DFT results

Within r2SCAN meta-GGA, Au1 Ba2 Ge4 Zn3 (P-4m2) is found to have a shear modulus of 34.6 GPa, a Young's modulus of 87.6 GPa, a Poisson ratio of 0.27, a density of 7.26 g/cm³, a hydrostatic bulk modulus of 62.9 GPa and a universal anisotropy index of 0.22.

Cr1 P2 Rb1 S4 Se3 (C2) was studied in r2SCAN+rVV10, where its energy above hull equals 3 meV/atom, its cohesive energy equals 3.56 eV/atom and its density equals 3.33 g/cm³.